Simulation summary

## tetragonal TiNiCu2 (P4/nmm)
PBEsol results
elastic constant C33: 290.4 GPa
elastic constant C44: 79.35 GPa
Poisson's ratio (Hill average): 0.374

## cubic MnRu2Bi (Fm-3m)
r²SCAN results
volume: 16 Å³/atom

## rhombohedral CsRbPtH2 (R3m)
LDA results
energy of formation: -0.4 eV/atom

## NbMo2CrO6 (R3)
r²SCAN results
remark: doubtful
net moment: 0.1 μB/atom

## rhombohedral InPSnS (R3m)
HSE06 results
theoretical band gap: 0.0 eV

## orthorhombic Hg3SSe2 (Cmc2_1)
PET-OMat-S+D3(BJ) (machine-learned potential) results
shear modulus (Hill average): 13.06 GPa
Young's modulus (Hill average): 36.00 GPa
Poisson's ratio (Hill average): 0.379
longitudinal speed of sound in a polycrystal: 2.940 km/s
transverse speed of sound in a polycrystal: 1.299 km/s
elastic Debye temperature: 143.2 K

## Li2BeSiSe4 (I-4)
r2SCAN+D3(BJ) results
mean electronic relative permittivity: 5.002
long-wavelength refractive index (mean over directions): 2.236
birefringence (extraordinary less ordinary index): 0.056

## cubic Sc3NbO (Pm-3m)
r2SCAN+rVV10 results
density of states within about 0.4 eV of the Fermi level: 1.034 states/eV per atom

## rhombohedral Zr2BTe (R-3m)
SCAN results
remark: doubtful: it includes the strain energy of another functional's geometry
energy of formation: -0.9 eV/atom

## rhombohedral Pb2GeSn (R-3m)
HISS results
lowest optical phonon at the zone centre (negative if imaginary): 24.83 cm⁻¹

## Rb2Li2SnO4 (C2/m)
r²SCAN results
density: 4.991 g/cm³
mean distance to the nearest neighbour: 2.157 Å
lattice constant a: 12.10 Å
lattice constant b: 3.321 Å
lattice constant c: 6.436 Å
β of the conventional cell: 109.0 °

## trigonal Mg2PbS3 (P-3m1), (0001) biaxial strain, ε∥ = +2%, ε⊥ = 0
r²SCAN results
energy relative to the unstrained cell: 7.741 meV/atom
mean in-plane stress, positive in tension: 2.984 GPa